Computed values

* monoclinic C4NbTa3 (space group C2/m), +0.8% uniaxial strain along [010]: DFT-r2SCAN volume per atom 11 Å3/atom
* tetragonal AgBiOTe (space group P4/nmm): PBE+D4 formation energy from the elements -0.6 eV per atom
* monoclinic AgCo2Cu (space group P2/m), +2.25% biaxial strain in the (001) plane: SCAN average DOS within approximately ±0.2 eV of the Fermi level 0.532 states/eV per atom, average Fermi velocity 4.593 10⁵ m/s, electron spin polarization in an energy window around EF -54.76 %, maximum site-projected spin moment 1.949 μ_B
* orthorhombic GaIn3PSb3 (space group Amm2): PET-MAD-S 1.6 (machine-learned potential) modulus of rigidity (Hill average) 23.61 GPa, E_VRH 60.91 GPa, ν (Hill average) 0.290, Vickers hardness (empirical model) 3.565 GPa, polycrystalline longitudinal sound velocity 3.834 km s⁻¹, polycrystalline transverse sound velocity 2.084 km s⁻¹
* trigonal Ga4In4S3Se5 (space group P3m1), +2.25% shear strain between [1-100] and [0001]: PBE+D3(BJ) calculated E_gap 0.6 eV
* trigonal H3Li2Na (space group P-3m1), +2% uniaxial strain along [11-20], other dimensions held: WC calculated direct band gap 3.664 eV
* NbRu2Al (space group P4/mmm), +4.5% shear strain between [110] and [001]: DFT (LDA) average nearest-neighbour interatomic distance 2.571 Å, shortest Al–neighbor distance in the first coordination shell 2.560 Å, longest Al–X distance (X = first-shell neighbor) 2.669 Å
* orthorhombic Ge5Si (space group Imm2), +0.75% biaxial strain in the (001) plane: mBJ hole conductivity effective mass (directional harmonic mean) 0.141 m₀